Cd7S4TeSe2 (space group Cm) was studied in DFT-r2SCAN, where its CBM effective mass equals 0.12 mₑ.
Zn2SnO4 (space group Imma) was studied in r2SCAN+D3(BJ), where its atomic volume equals 11.5 Å^3/atom.
YScAu2Ge2 (space group P3m1) was studied in SevenNet-l3i5 (machine-learned potential), where its lowest optical phonon frequency at Γ (imaginary shown as negative) equals 62.36 cm-1.
Within PET-OMat-S (machine-learned potential), Sc4InGaN6 (space group P2/m) (remark: without LO-TO splitting) is found to have a top zone-centre optical mode of 633 cm-1.
HfNi6Sn (space group P4/mmm) was studied in DFT-r2SCAN, where its a equals 3.697 Å, its c-axis length equals 7.353 Å, its ρ equals 10.73 g/cm³ and its mean nearest-neighbour distance equals 2.606 Å.
Within DFT-r2SCAN, β-ZrSi (+2% biaxial strain in the (010) plane) is found to have a DOS within ~0.2 eV of EF of 0.293 states/eV per atom, an energy difference ΔE with respect to the unstrained lattice of 14.09 meV atom⁻¹ and a mean in-plane stress (negative in compression) of 6.102 GPa.
BaLaAgS2Se (space group Cmcm) was studied in DD-PBE0, where its calculated energy gap equals 2.76 eV.
Within rSCAN, Ag2CuSi (space group P4/mmm) is found to have a DOS within ~0.2 eV of EF of 0.305 states/eV per atom and a mean magnitude of the group velocity on the Fermi surface of 9.701 10⁵ m/s.
LaNi2Ga (space group R-3m) (on the lattice of LaNi2Si) was studied in DFT-r2SCAN, where its c-axis resistivity–mean free path product equals 15.22 10⁻¹⁶ Ω m².
Within HISS+SOC, CdIn2GeN4 (space group I-42m) (on the lattice of ZnIn2GeN4) is found to have a calculated energy gap of 2.26 eV.
InGa3PSb2As (space group Pmm2) (-3% uniaxial strain along [001], other dimensions held) was studied in M06-SX, where its calculated energy gap equals 0.72 eV.
In4Co4BiSb3 (space group P-43m) was studied in DFT-r2SCAN, where its lowest optical phonon frequency at Γ (imaginary shown as negative) equals 61.26 cm-1.
Sc3GaO (space group Pm-3m) was studied in DFT-r2SCAN (remark: without LO-TO splitting), where its top zone-centre optical mode equals 519 cm-1.
ZrGeO4 (space group Cmmm) (-2.25% biaxial strain in the (010) plane, other dimensions held) was studied in TPSS, where its energy difference ΔE with respect to the unstrained lattice equals 25.99 meV atom⁻¹ and its mean in-plane stress (negative in compression) equals -16.65 GPa.
V4N2PAs (space group P-6m2) was studied in MACE-MPA-0 (machine-learned potential), where its compression modulus equals 178 GPa.
Within DFT-HSE06, NbW2RuC4 (space group Cmm2) is found to have an E_form of -0.12 eV/atom.